Calculated properties

tetragonal MnSr3AsF5 in No. 129
functional: r²SCAN+U
largest atomic moment: 4.21 μB
magnetisation: 0.00 T
lead of parallel spins over the best other order: -350 meV per magnetic atom

ScMoB4 in P6/mmm
functional: DFT (r2SCAN)
formation energy: -0.70 eV per atom

hexagonal Os3Cr7W2C8 in No. 187
functional: DFT (r2SCAN)
shear modulus: 239 GPa
Young's modulus: 590 GPa

orthorhombic Au2EuNa in No. 38
functional: DFT (r2SCAN)
density: 9.24 g/cm³
energy above competing phases: 21 meV/atom
cohesive energy: 3.14 eV/atom
states at Fermi level: 0.46 per eV per atom